We ran r2SCAN+rVV10 on NbOI2-type monolayer NbOI2 (at +4% biaxial strain, relaxed from a polar start) (remark: not checked against measurements) and found that its 2D stress along the axis of the metal–oxygen chains, tensile taken as positive is 2.74 N/m and its 2D stress along the halogen-bridged axis (sign convention: tension > 0) is 2.66 N/m.